Simulation summary

Formula	Space group	Case	Theory	Remark	Result
YGe₂NbO₈	I4̄m2, no. 119	aluminum on the germanium site (AlGe) (site 1 of 2), 1 out of 8	DFT-PBEsol	doubtful: the moment doesn't fit the electron count, so bands are partly filled on this k-mesh	net spin moment of the cell 0.801 μB; largest spin moment on one atom 0.036 μB
PtNiCu₂	I4/mmm, no. 139	palladium on the nickel site (PdNi), 1 out of 8	DFT-PBEsol	doubtful: two programs disagree under PBEsol	net spin moment of the cell 0.726 μB
K₂TiWN₄	I4̄, no. 82	neutral potassium vacancy (VK) (site 1 of 2), calculated in a cell of 40 atoms	TM	doubtful: the moment doesn't fit the electron count, so bands are partly filled on this k-mesh	net spin moment of the cell 0.748 μB; largest spin moment on one atom 0.039 μB
Ca2TeF2	I4/mmm	La substituting for Ca, 1 in 10	WC	-	net spin moment of the cell 1 μB; largest spin moment on one atom 0.225 μB
diarsenic triselenide (As₂Se₃)	C2/m, no. 12	niobium on the arsenic site (NbAs) (3-fold site), 1 out of 12	DFT (LDA)	doubtful	net spin moment of the cell 0.498 μB; largest spin moment on one atom 0.354 μB
VP2O7	P1	S substituting for O (site 2 of 4), 1 in 28	TASK	-	net spin moment of the cell 4 μB; largest spin moment on one atom 1.164 μB
Zn6SSe5	R3	Ga substituting for Zn (site 4 of 4), 1 in 24	DFT (r2SCAN)	doubtful: the moment doesn't fit the electron count, so bands are partly filled on this k-mesh	net spin moment of the cell 0.750 μB; largest spin moment on one atom 0.201 μB
Cs₂Ba₃Cu₂Sb₂S₁₀	P1̄, no. 2	germanium on the antimony site (GeSb), 1 out of 4	DFT-PBEsol	doubtful: the moment doesn't fit the electron count, so bands are partly filled on this k-mesh	net spin moment of the cell 0.844 μB; largest spin moment on one atom 0.102 μB
SrBi₂TiO₆	R3, no. 146	germanium on the bismuth site (GeBi) (6-fold site), 1 out of 6	DFT (r2SCAN)	-	net spin moment of the cell 1 μB; largest spin moment on one atom 0.174 μB
ordered AlP₀.₅Sb₀.₅	I4̄2d, no. 122	tin on the antimony site (SnSb), 1 out of 16	r2SCAN+rVV10	-	net spin moment of the cell 1 μB; largest spin moment on one atom 0.163 μB
copper indium ditelluride (CuInTe₂)	I4̄2d, no. 122	tungsten on the indium site (WIn), dopant: W, 10%	DFT-PBEsol	-	net spin moment of the cell 1 μB; largest spin moment on one atom 0.613 μB
Tl₂MnSnTe₄	I4̄2m, no. 121	neutral tellurium on the tin site (TeSn), calculated in a cell of 32 atoms	r2SCAN+rVV10	not the ground state	net spin moment of the cell 20 μB; largest spin moment on one atom 4.508 μB
SrRu2O6	P-31m	Mn substituting for Ru, 1 in 6	DFT-PBEsol	doubtful: the moment doesn't fit the electron count, so bands are partly filled on this k-mesh	net spin moment of the cell 0.557 μB; largest spin moment on one atom 2.166 μB
InRhF₆	R3̄, no. 148	nickel on the rhodium site (NiRh), 1 out of 4	DFT-PBEsol	doubtful: the moment doesn't fit the electron count, so bands are partly filled on this k-mesh	net spin moment of the cell 1.965 μB; largest spin moment on one atom 1.843 μB
RbAg₃CdC₆N₆	P312, no. 149	neutral carbon vacancy (VC), calculated in a cell of 34 atoms	DFT (r2SCAN)	-	net spin moment of the cell 2 μB
manganese tungsten oxide (MnWO₄)	Cmcm, no. 63	neutral tungsten self-interstitial (Wᵢ), calculated in a cell of 36 atoms	r2SCAN+rVV10	not the ground state	net spin moment of the cell 30 μB; largest spin moment on one atom 4.307 μB